| formula | space group | case | method | remark | surface energy per unit area [J/m²] |
|---|---|---|---|---|---|
| (001)-oriented rock-salt yttrium bismuthide surface | - | 12.7 Å film | revPBE | doubtful: it includes the strain energy of another functional's geometry | 0.4 |
| PbSnSSe | R3m | (11-20) surface, 4.2 Å film | DFT-r2SCAN | doubtful: it includes the strain energy of another functional's geometry | 0.1 |
| (010)-oriented Al1 B1 N2 surface | #8 | 5.4 Å film | SevenNet-0 (machine-learned potential) | - | 1.4 |
| (010)-oriented intermetallic RuIr₅ surface | #12 | 12.1 Å film | PET-OMat-S (machine-learned potential) | - | 2.9 |